When SrGaGeH [P3m1, trigonal] is calculated with GGA-PBEsol (remark: doubtful), the mean distance to the closest neighbouring atom is 2.135 Å.